Al4Sb3As in P-43m, Re on Al's site, an ordered alloy, in the growth that favours it most, with chemical potentials relative to the elements of -0.21 eV for Re and -0.48 eV for Al
functional: r²SCAN+rVV10 with HSE06 band edges
remark: not checked against measurements
formation energy with Fermi level at valence band top (charge +2): 3.04 eV
formation energy with Fermi level at valence band top (charge +1): 3.15 eV
formation energy with Fermi level at valence band top (charge 0): 3.64 eV
formation energy with Fermi level at valence band top (charge -1): 4.98 eV
formation energy with Fermi level at valence band top (charge -2): 6.86 eV
formation energy with Fermi level in mid gap: 3.64 eV